Crystal; System; Functional; Remark; Core-level Si 2p binding-energy shift (relative to the mean line inside the Si without the defect) [eV]
SiO2/Si(110); "Si atom (bonded to 3 O at 1.60 to 1.65 Å and 1 Si at 2.31 Å; 1.3 Å from the defect's centre; 2.1 Å into the amorphous SiO2 from the interface) at an O vacancy (charge 0; 2.5 Å into the amorphous SiO2 from the interface) in a stack"; HSE06 ΔSCF; "atoms' shifts narrowly missed their lab check; one small model of the interface; the frozen core made Si's shifts 12% too large in test molecules; includes this model's interface dipole"; 2.54